Simulation summary

Within DFT (LDA), Ge2BiInS5 (P3m1, No. 156) is found to have a theoretical band gap of 0.00 eV. SnKO3 (P4mm, No. 99) was studied in MS2 (remark: doubtful: it includes the strain energy of another functional's geometry), where its ΔE_f equals -1.23 eV atom⁻¹. Within DFT (PBEsol), NbHfN2 (P-6m2, No. 187) is found to have a volumetric mass density of 11.21 g/cc, an average nearest-neighbor distance of 2.230 Å, an a-axis length of 2.990 Å, a c-axis lattice parameter of 5.726 Å and a ⟨d_NN⟩ (Nb site, 6-fold coordination) of 2.217 Å. Bi10SnCu4 (R3m, No. 160) was studied in LAK (remark: doubtful: it includes the strain energy of another functional's geometry), where its ΔE_f equals 0.27 eV atom⁻¹.